First-principles data

At the r2SCAN level, Cl in an interstitial position in Mo2C (space group Pbcn) (p(HCl) = p(H2) = 1 bar, assuming no compound formation) (remark: not checked against measurements; the lowest interstitial has a host atom off its site, which may take a high barrier to reach; in the undisturbed crystal it would dissolve less, bind to vacancies more strongly and perhaps move faster) shows a log10 of the chlorine solubility (atoms per host atom) at 100 °C of -84.8, a log10 of the chlorine solubility (atoms per host atom) at 400 °C of -49.5 and a log10 of the chlorine solubility (atoms per host atom) at 800 °C of -33.0.
At the PBEsol on rescaled r2SCAN geometries level, interstitial Cl in MoSi2 (space group I4/mmm) (under 1 bar each of HCl and H2, if no compound forms) (remark: not checked against measurements) shows a log10 of the chlorine solubility (atoms per host atom) at 100 °C of -120.1, a log10 of the chlorine solubility (atoms per host atom) at 400 °C of -68.9 and a log10 of the chlorine solubility (atoms per host atom) at 800 °C of -45.1.
According to RPBE on rescaled r2SCAN geometries, Cl in an interstitial position in Ti2AlC (space group P6_3/mmc) (p(HCl) = p(H2) = 1 bar, assuming no compound formation) (remark: not checked against measurements) has a log10 of the chlorine solubility (atoms per host atom) at 100 °C of -34.0, a log10 of the chlorine solubility (atoms per host atom) at 400 °C of -21.3 and a log10 of the chlorine solubility (atoms per host atom) at 800 °C of -15.4.
According to PBEsol on rescaled r2SCAN geometries, Cl trapped at a vacancy in W (space group Pm-3n) (the lowest of the inequivalent W sites, vacancies in equilibrium, under 1 bar each of HCl and H2, if no compound forms) (remark: not checked against measurements) has a log10 of the chlorine solubility (atoms per host atom) at 100 °C of -71.2, a log10 of the chlorine solubility (atoms per host atom) at 400 °C of -41.4 and a log10 of the chlorine solubility (atoms per host atom) at 800 °C of -27.5.
At the PBEsol on rescaled r2SCAN geometries level, Cl in an interstitial position in HfC (space group Fm-3m) (Cl on the C site with the host atom pushed off it, p(Cl2) = 1 bar, assuming no compound formation) (remark: not checked against measurements) shows a log10 of the chlorine solubility (atoms per host atom) at 100 °C of -61.6, a log10 of the chlorine solubility (atoms per host atom) at 400 °C of -35.8 and a log10 of the chlorine solubility (atoms per host atom) at 800 °C of -23.8.
According to RPBE on rescaled r2SCAN geometries, interstitial Cl in WSi2 (space group I4/mmm) (under 1 bar of Cl2, if no compound forms) (remark: not checked against measurements) has a log10 of the chlorine solubility (atoms per host atom) at 100 °C of -121.0, a log10 of the chlorine solubility (atoms per host atom) at 400 °C of -69.3 and a log10 of the chlorine solubility (atoms per host atom) at 800 °C of -45.2.
At the PBEsol on rescaled r2SCAN geometries level, interstitial Cl in TiAl (space group P4/mmm) (under 1 bar of Cl2, if no compound forms) (remark: not checked against measurements; run without spin, though r2SCAN would give the crystal moments) shows a log10 of the chlorine solubility (atoms per host atom) at 100 °C of -26.8, a log10 of the chlorine solubility (atoms per host atom) at 400 °C of -17.1 and a log10 of the chlorine solubility (atoms per host atom) at 800 °C of -12.5.
According to r2SCAN+rVV10 on rescaled r2SCAN geometries, one chlorine atom captured by a single vacancy in Nb (space group Im-3m) (equilibrated vacancies, P_HCl = P_H2 = 1 bar, provided no compound phase forms) (remark: not checked against measurements) has a log10 of the chlorine solubility (atoms per host atom) at 100 °C of -27.5, a log10 of the chlorine solubility (atoms per host atom) at 400 °C of -17.0 and a log10 of the chlorine solubility (atoms per host atom) at 800 °C of -12.0.